| Formula | Case | Functional | Remark | Result |
|---|---|---|---|---|
| otherwise clean GaN(11-20) | reaction H2O(g) + CH3* → OH* + CH4(g) (exchange with a surface group; the molecule's H atom bonds to the surface group's C atom, and the rest of the molecule stays on the surface) at a surface Ga atom, a neighbouring N bears H, 1.14 nm² cell | r2SCAN+rVV10 | the saddle covers only part of the step | saddle-point distance R(H···C) of the bond formed in the reaction 1.32 Å; saddle-point distance R(O···H) of the bond broken in the reaction 1.39 Å; saddle-point distance R(Ga···C) of the bond broken in the reaction 2.14 Å; lower bound for the imaginary frequency ν‡ at the saddle point 1053 cm⁻¹ |
| a-Si3N4 with 4.3 NH2/nm² and 4.3 NH/nm² | reaction N-H* + HfCp(NMe2)3 → N-Hf(C5H5)(NMe2)2* + HNMe2 (HfCp(NMe2)3 = (cyclopentadienyl)tris(dimethylamido)hafnium) at a full inhibitor layer of 1,2,4-triazole (bound by triazole + NH2* → C2H2N3* + NH3; 3.4 per nm²), less one molecule per cell,, 1.16 nm² cell | r2SCAN+rVV10 | not checked against measurements; its edge-sharing tetrahedra may be unusually reactive; one patch of a glass that a learned potential made; the slab has a lower form | final-state energy with products adsorbed, relative to reactants at infinite separation 0.14 eV; net reaction energy with reactants and products at infinite separation 0.06 eV |